First-principles data

r²SCAN molecular dynamics predicts that one impact of a neutral 25 eV Ar atom on clean Si(100)-p(2×2) with buckled dimers (normal impact on a slab at 0 K, aimed 0.1 Å away from the topmost Si, with a top Si atom 0.10 Å off the incident axis and another Si, 1.4 Å deep, 1.82 Å off it, signed depth from the topmost host atom, negative outward) (remark: one trajectory, not a mean) has a change in potential energy ΔU at t = 1.2 fs of 0.02 eV, a change in potential energy ΔU at t = 7.1 fs of 0.19 eV, a change in potential energy ΔU at t = 13.1 fs of 1.09 eV, a change in potential energy ΔU at t = 19.2 fs of 3.57 eV, a change in potential energy ΔU at t = 26.4 fs of 9.76 eV and a change in potential energy ΔU at t = 28 fs of 8.68 eV.